- amorphous InGaZnO4, O atom (bonded to 1 In, 1 Ga and 1 Zn; to 1 In, 1 Ga and 2 Zn without the defect; 2.56 Å from the defect) at interstitial H (charge -1; as a hydroxyl; nearest metals Zn at 2.4 Å, Zn at 2.5 Å, In at 2.6 Å, Zn at 3.0 Å and Ga at 3.4 Å): r²SCAN (remark: not checked against measurements; a learned potential made the glass; metals trap two of the electrons, and in HSE06 such forms are almost never as stable as charge +1; without the cell's charged background, about 0.2 eV higher per unit of positive charge; with the core hole its sign may differ) initial-state O 1s core-level binding energy shift relative to the O average in the defect-free film -0.74 eV, initial-state O 1s core-level binding energy shift relative to the same atom in the defect-free structure -1.38 eV